DFT results

AgIn (space group P-6m2), +1.5% biaxial strain in the (0001) plane; GGA-PBEsol (remark: doubtful); energy relative to the unstrained cell: 3.323 meV/atom
Ga3Li (space group Pm-3m), -2.4% biaxial strain in the (111) plane, other dimensions held; PET-OMAD-S (machine-learned potential); energy relative to the unstrained cell: 9.068 meV/atom; mean in-plane stress, positive in tension: -3.337 GPa
wurtzite InP (space group P6_3mc), -3% biaxial strain in the (11-20) plane; PET-OMat-S+D3(BJ) (machine-learned potential); energy relative to the unstrained cell: 16.52 meV/atom; mean in-plane stress, positive in tension: -3.364 GPa
Mg4MnO5 (space group R-3m), -0.8% uniaxial strain along [0001]; MACE-MPA-0 (machine-learned potential); energy relative to the unstrained cell: 0.548 meV/atom; uniaxial stress, positive in tension: -2.160 GPa
rutile TiO2 (space group P42/mnm), -3% biaxial strain in the (001) plane, other dimensions held; PET-OMat-S (machine-learned potential); energy relative to the unstrained cell: 27.99 meV/atom; mean in-plane stress, positive in tension: -15.17 GPa
ordered In0.5Al0.5Sb (space group R3m), +1.5% biaxial strain in the (0001) plane, other dimensions held; GGA-PBEsol; energy relative to the unstrained cell: 4.999 meV/atom; mean in-plane stress, positive in tension: 1.625 GPa
Ti4VCN4 (space group Immm), -0.8% biaxial strain in the (001) plane; MACE-MPA-0 (machine-learned potential); energy relative to the unstrained cell: 2.228 meV/atom; mean in-plane stress, positive in tension: -4.784 GPa
ordered Ta0.25Nb0.75O2 (space group Cmmm), +2% biaxial strain in the (001) plane; GGA-PBE (remark: doubtful); energy relative to the unstrained cell: 8.971 meV/atom
ordered Sn0.4Ge0.6Se (space group C2/m), +1% biaxial strain in the (001) plane; GGA-PBEsol; energy relative to the unstrained cell: 1.611 meV/atom; mean in-plane stress, positive in tension: 1.156 GPa
β-Ge3N4 (space group P63/m), +0.5% biaxial strain in the (0001) plane; SevenNet-0 (machine-learned potential); energy relative to the unstrained cell: 0.669 meV/atom; mean in-plane stress, positive in tension: 1.662 GPa
GeSi2 (space group Cm), -1% uniaxial strain along [010]; GFN1-xTB (tight binding); energy relative to the unstrained cell: 0.830 meV/atom; uniaxial stress, positive in tension: -1.172 GPa
GaAl2N3 (space group P3m1), -1% biaxial strain in the (0001) plane; PET-MAD-S 1.6+D3(BJ) (machine-learned potential); energy relative to the unstrained cell: 3.023 meV/atom; mean in-plane stress, positive in tension: -4.640 GPa
MgZn3S4 (space group P3m1), +3% biaxial strain in the (0001) plane; GGA-PBE; energy relative to the unstrained cell: 13.85 meV/atom; mean in-plane stress, positive in tension: 3.459 GPa
HfO2 (space group Pca21), +2.4% uniaxial strain along [100]; PET-OMat-S (machine-learned potential); energy relative to the unstrained cell: 5.349 meV/atom; uniaxial stress, positive in tension: 5.938 GPa
WTeSe, 2D sheet, +2.25% biaxial strain in its plane; GGA-PBEsol (remark: doubtful); energy relative to the unstrained cell: 12.46 meV/atom
MoSe2, 2D sheet, +1% biaxial strain in its plane; GGA-PBEsol; energy relative to the unstrained cell: 2.541 meV/atom; mean in-plane stress, positive in tension: 1.396 N/m